Simulation summary

## Mg2Sc2Cu [I4/mmm]
SCAN+rVV10 results
density of states within about 0.2 eV of the Fermi energy: 0.644 states/eV per atom

## Pb2CdSe2Te [P-3m1]
GGA-PBEsol results
average volume per atom: 27.6 Å³/atom